Simulation summary

According to HSE06+D3(BJ), a neutral C vacancy (next to 2 C) in C3Se2Cl4 in P21/m (36-atom cell) has a calculated energy separation between the highest filled and lowest empty states of 1.158 eV, a net spin magnetic moment per cell of 0.000 μB and a maximum atom-resolved spin moment of 0.498 μB.

According to DFT-HSE06, a neutral Mg vacancy in MgCdTe2 in Pmn21 (32-atom cell) has a net spin magnetic moment per cell of 2 μB and a maximum atom-resolved spin moment of 0.297 μB.

At the DFT-PBEsol level, CuIn2Se3Cl in Cm (remark: doubtful: the gap is so narrow that the bands may be inverted) shows a harmonic mean of the directional hole effective masses of 0.550 m₀.

According to SevenNet-0 (machine-learned potential), neutral Ti on the Ir site (Ti_Ir) in ordered Zr0.5Ti0.5IrCoZn in P-4m2 (32-atom cell, from the pure elements) has a formation enthalpy of 1.58 eV.

According to DFT-r2SCAN, the (100) NiSrSi3 surface in I4mm (10.4 Å film) has an average nearest-neighbor distance of 2.465 Å, a film thickness t from the outermost nuclear positions of 8.569 Å and a closest atom–atom distance of 2.216 Å.

According to HISS, a Cd dopant on a Zn site (Cd_Zn) in a sheet of MoZnO4 (1 in 6) (remark: doubtful) has an electron affinity (EA) of 4.21 eV.

At the MACE-MPA-0 (machine-learned potential) level, BaSr2TiAl2O9 in P-3m1 shows a volume of 12.0 Å³ per atom.

According to DFT-PBEsol, a neutral Ru monovacancy (V_Ru) in RuCs2Cl2Br4 in I4/mmm (36-atom cell) has an average nearest-neighbor outward relaxation at the defect site of -0.029 Å and a maximum change in position of a host atom of 0.631 Å.

At the BEEF-vdW level, TaNb4Ge3 in I4/mcm shows a calculated electronic band gap of 0.00 eV.

According to DFT-HSE06, the (10-10) In3PdCa3Ge2 surface in P-62m (6.3 Å film) (remark: doubtful: it includes the strain energy of another functional's geometry) has a surface energy γ of 1.01 J m⁻².

At the DFT-r2SCAN level, WV2 in C2/m shows a near-Fermi-level density of states (DOS, window half-width ≈ 0.4 eV) of 1.112 states/eV per atom, an isotropic shear modulus μ (Hill approximation) of 73.51 GPa, a polycrystalline Young's modulus (Hill) of 199.6 GPa, a Poisson's ratio from the Hill-averaged bulk and shear moduli of 0.358, a polycrystalline P-wave velocity of 5.455 km s⁻¹ and a transverse elastic wave velocity in the polycrystal of 2.567 km s⁻¹.

According to DFT-PBEsol, the (100) surface of KMnCl3 in P4/mbm (6.9 Å film) (remark: not the ground state) has a calculated electronic band gap of 1.21 eV.

At the M06-SX level, ZrTl4Te4 in C2/m shows a calculated largest energy gap near the Fermi level of 1.145 eV and a calculated energy separation between the highest filled and lowest empty states of 1.145 eV.

At the r2SCAN+SOC level, AlCu6Ag5 in Cm (remark: doubtful) shows a near-Fermi-level density of states (DOS, window half-width ≈ 0.4 eV) of 0.263 states/eV per atom.

At the PET-OMat-S (machine-learned potential) level, AgNbGe2 in P4/nmm shows a volume of 17.2 Å³ per atom.

At the DFT-HSE06 level, GaLiSTe in Cc shows an a-axis length of 8.444 Å, a b lattice parameter of 8.476 Å, a lattice constant c of 6.780 Å, a density ρ of 3.984 g/cm^3, an average nearest-neighbor distance of 2.417 Å and an average distance from Te to its 4 nearest neighbors of 2.694 Å.

According to HISS, ordered Ga0.2Al0.8As0.4Sb0.6 in I-4m2 (remark: doubtful) has a CBM effective mass of 0.28 m₀.

At the HSE06+D3(BJ) level, SbAt3 in R-3 shows a CBM effective mass of 0.34 m₀.

According to HISS, K substituting for Bi in rhombohedral Bi in R-3m (1 in 32) has a near-Fermi-level density of states (DOS, window half-width ≈ 0.4 eV) of 0.244 states/eV per atom.

According to WC, Zr2Nb2BiSb in Cmcm has a near-Fermi-level density of states (DOS, window half-width ≈ 0.4 eV) of 0.573 states/eV per atom.

At the DFT-r2SCAN level, substitutional boron on the copper site (site 1 of 2) in Nb2Cu3O8 in #2 (1 in 6) (remark: not the ground state; doubtful: a label or description may not fit the structure that was computed) shows a mean dopant-site bond length (CN = 4) of 1.742 Å.

At the r2SCAN+D3(BJ)-ATM level, the (100) B3N2P surface in I-4m2 (5.5 Å film) shows a VBM depth below vacuum of 4.52 eV.

According to MACE-MPA-0 (machine-learned potential), the neutral Sn self-interstitial (Sn_i) in Sn3Mg4 in Immm (35-atom cell, Mg-rich) has a formation enthalpy of 1.70 eV.

At the DFT-r2SCAN level, a film with its surfaces parallel to the (001) planes of ordered Sc0.5Al0.5N (about 8 Å thick ({100} on the underlying cubic axes)) shows an electron affinity (EA) of 1.94 eV.